Calculated properties

compound	system	functional	remark	result
bare (110)-oriented NiAl surface	ordered monolayer of the carboxylic acid C12H24O2 (R-COOH → RCOO* + ½ H2, R = undecyl)	r2SCAN+rVV10 on rev-vdW-DF2 geometries	this kind of calculation missed its lab check	coverage Γ with the lowest energy per adsorbed molecule (3.46 or 4.33) 4.33 molecules/nm²
hydroxylated m-ZrO2(-111), 4.5 bridging OH groups per nm²	ordered monolayer of the silanetriol C6H8O3Si (O-H* + R-Si(OH)3 → O-Si(OH)2R* + H2O, R = phenyl)	optB88-vdW on rev-vdW-DF2 geometries	this kind of calculation missed its lab check; the silanes aren't cross-linked; at one density or more, includes a rearrangement of the surface; at one density or more, protons moved, so the layer isn't quite the equation's product	coverage Γ with the lowest energy per adsorbed molecule (2.25 or 4.51) 2.25 molecules/nm²
bare RuO2(110)	ordered monolayer of the amine C8H19N (R-NH2 → RNH2*, R = octyl)	BEEF-vdW on rev-vdW-DF2 geometries	this kind of calculation missed its lab check; r2SCAN+rVV10's magnetism here may be an artefact; at one density or more, without spin, though the layer may be magnetic	grafting density giving the lowest per-molecule energy (of 2.55, 3.4 and 5.1) 2.55 molecules/nm²
bare Co(0001)	ordered monolayer of the phosphonic acid C12H27O3P (R-PO(OH)2 → RPO3H* + ½ H2, R = dodecyl)	BEEF-vdW on rev-vdW-DF2 geometries	this kind of calculation missed its lab check	grafting density giving the lowest per-molecule energy (of 3.17, 3.81 and 4.76) 4.76 molecules/nm²
clean Al(111)	ordered monolayer of the carboxylic acid C9H18O2 (R-COOH → RCOO* + ½ H2, R = octyl)	optB88-vdW on rev-vdW-DF2 geometries	this kind of calculation missed its lab check	grafting density giving the lowest per-molecule energy (of 3.63, 4.15 and 4.84) 4.15 molecules/nm²
bare (10-10)-oriented AlN surface	ordered monolayer of the phosphonic acid C11H23O3P (R-PO(OH)2 → RPO3H* + H*, R = undec-10-enyl, H* on a surface anion)	rev-vdW-DF2	this kind of calculation missed its lab check; at one density or more, protons moved, so the layer isn't quite the equation's product; at one density or more, the molecules pull a cation off the surface, and may etch it	grafting density giving the lowest per-molecule energy (of 2.59, 3.24 and 4.32) 3.24 molecules/nm²
clean Au(111)	ordered monolayer of the phosphonic acid C12H11O3P (R-PO(OH)2 → RPO3H* + ½ H2, R = biphenyl-4-yl)	BEEF-vdW on rev-vdW-DF2 geometries	this kind of calculation missed its lab check; without the herringbone reconstruction	grafting density giving the lowest per-molecule energy (of 3.43, 3.92 and 4.58) 3.43 molecules/nm²
clean Ta(110)	ordered monolayer of the carboxylic acid C12H24O3 (R-COOH → RCOO* + ½ H2, R = 11-hydroxyundecyl)	rev-vdW-DF2	this kind of calculation missed its lab check; at one density or more, a carboxylate has bent over, and binds through its carbon too	grafting density giving the lowest per-molecule energy (of 3.72, 4.35 and 5.21) 3.72 molecules/nm²